First-principles data

Zr2TiPd2Ni2As4 (space group Pm); PET-OMat-S+D3(BJ) (machine-learned potential); formation energy per atom: -0.8 eV/atom
C12H14N2O2Te4 (space group P21/c); SCAN (remark: doubtful: it includes the strain energy of another functional's geometry); formation energy per atom: -0.1 eV/atom
AlS4SrV (space group P4/nbm); hybrid DFT (HSE06); formation energy per atom: -1.6 eV/atom
NiSi3Ti (space group Cmmm); PET-OMat-S (machine-learned potential); formation energy per atom: -0.4 eV/atom
CCaRu (space group P4/nmm); DFT (r2SCAN); formation energy per atom: 0.0 eV/atom
FeInRuV (space group F-43m); RPA@r2SCAN; formation energy per atom: -0.1 eV/atom
Ga5PRu6 (space group Immm); DFT-PBEsol; formation energy per atom: -0.4 eV/atom
AuC2N3 (space group Cmcm); rVV10; formation energy per atom: 0.3 eV/atom
SeO2 (selenium dioxide) (space group C2/c); revTPSS (remark: doubtful: it includes the strain energy of another functional's geometry); formation energy per atom: -0.6 eV/atom [expt.: SeO2 (tetragonal, P42/mbc): formation enthalpy -225.4 kJ/mol (298.15 K)]
GeO6TaY (space group P4_2nm); OFR2; formation energy per atom: -2.7 eV/atom
Ga2Hf6Si (space group P4/mmm); MACE-MPA-0 (machine-learned potential); formation energy per atom: 0.0 eV/atom
Cu2GeHgS4 (space group Ama2); MACE-MPA-0 (machine-learned potential); formation energy per atom: -0.2 eV/atom
NdNi4Sn (space group Cmmm); DFT-PBEsol; formation energy per atom: -0.4 eV/atom
CrMnMo2 (space group Fm-3m); SOGGA11; formation energy per atom: 0.1 eV/atom
CuMnPt6 (space group I4/mmm); SevenNet-l3i5 (machine-learned potential); formation energy per atom: -0.2 eV/atom
SiO2 (silica) (space group C2/m); hybrid DFT (HSE06); formation energy per atom: -2.9 eV/atom [expt.: SiO2 (phase not stated): formation enthalpy -910.7 kJ/mol (298 K)]